At the r²SCAN+D3(BJ) level, InCsH4 [F-43m] shows a V/N of 21.9 A^3/atom.
At the DFT-PBEsol level, LaPdAuZn [R3m] shows a calculated E_gap of 0.00 eV.
According to PET-MAD-S 1.6 (machine-learned potential), SrGe2Br5Cl [Cm] (remark: doubtful: it includes the strain energy of another functional's geometry) has an E_mix (ref. SrGe2Br6 and SrGe2Cl6, both C2/m) of 5.005 meV per atom.
At the DFT (LDA) level, Cd5Se4Te [I4/mmm] shows a V/N of 22.9 A^3/atom.
According to SevenNet-l3i5 (machine-learned potential), Sr2CN2F2 [P-3m1] has an E_f of -2.23 eV atom⁻¹.
According to DFT-PBEsol, GaPtRhMn [F-43m] (on the lattice of MnRhPtAl) (remark: without LO-TO splitting) has a highest-frequency Γ mode without LO–TO splitting of 241 cm⁻¹.
At the r²SCAN+D3(BJ) level, CdHOF [Pmn21] shows a static dielectric constant of 7.5.
At the DFT-PBEsol level, NbAlCo4 [F-43m] shows an isotropic Poisson ratio (VRH) of 0.316, an isotropic aggregate VP of 6.712 km s⁻¹, a transverse sound velocity vt of the polycrystalline aggregate of 3.482 km s⁻¹ and a Debye temperature ΘD from the average sound velocity of 510.1 K.
According to DFT-PBEsol, Cd2SrBa2 [P-3m1] has a DOS within ~0.2 eV of EF of 1.202 states/eV per atom, a Hill-averaged shear modulus GH of 9.08 GPa, a modulus of elasticity (Hill average) of 23.16 GPa, a C11 of 28.37 GPa, a C12 of 13.58 GPa and a C13 of 10.55 GPa.
At the DFT (LDA) level, Zn2CdMgTe4 [Amm2] shows a hole effective mass (harmonic mean over directions) of 0.223 m0.
According to PET-OMAD-S (machine-learned potential), dihafnium sulfide [P-3m1] has a K0 of 128 GPa.
At the DFT-r2SCAN level, Pt2YMg2 [I4/mmm] (remark: without LO-TO splitting) shows a highest-frequency Γ mode without LO–TO splitting of 360 cm⁻¹.